Q: What does r²SCAN+rVV10 give for Cs2KGaSb2 in Ibam?
A: The V$_{zz}$ at the Cs nucleus is -8.39 ×10²¹ V/m², the asymmetry parameter of the electric field gradient at Cs is 0.41, the absolute value of the nuclear quadrupole coupling constant of cesium is 0.696 MHz, the Cs NQR frequency ν$_{NQR}$ (highest line) is 0.146 MHz, the V$_{zz}$ at the K nucleus is 2.63 ×10²¹ V/m² and the asymmetry parameter of the electric field gradient at K is 0.88.

Task: estimate the r²SCAN+rVV10 result for monoclinic BiIrTe in P2$_{1}$/c.
Answer: V$_{zz}$ at the Bi nucleus 73.7 ×10²¹ V/m², asymmetry parameter of the electric field gradient at Bi 0.09, absolute value of the nuclear quadrupole coupling constant of bismuth 752 MHz, Bi NQR frequency ν$_{NQR}$ (highest line) 125 MHz, V$_{zz}$ at the Te nucleus -7.60 ×10²¹ V/m² and asymmetry parameter of the electric field gradient at Te 0.39